Compound	Case	Functional	Result
180° domain wall on the (010) plane of Pca2_1 HfO2	tetragonal pattern retained, half-cell shift of the polar layers, εa = -3% and εb = 0% normal to the polar axis	r2SCAN+rVV10	mean bond distance around Hf atoms in the domain interior 2.129 Å; mean Hf bond length at the domain wall 2.159 Å; average Hf bond length in the activated state for wall propagation 2.201 Å
180° domain wall on the (100) plane of Pca2_1 Hf0.5Zr0.5O2	with the tetragonal pattern kept and the polar layers in register, cations ordered in planes that alternate along c	r2SCAN+rVV10	mean bond distance around Hf atoms in the domain interior 2.144 Å; mean bond distance around Zr atoms in the domain interior 2.160 Å; mean Hf bond length at the domain wall 2.143 Å; mean Zr bond length at the domain wall 2.158 Å; average Hf bond length in the activated state for wall propagation 2.144 Å; average Zr bond length in the activated state for wall propagation 2.161 Å